compound	space group	case	theory	result
ordered W$_{0.5}$Mo$_{0.5}$Si	#99	Hf$_\text{Mo}$, 1 in 8	r2SCAN+rVV10	density of states within about 0.4 eV of the Fermi level 0.318 states/eV per atom
PdTl2Br6	Fm-3m	-	HSE12	computed band gap 1.77 eV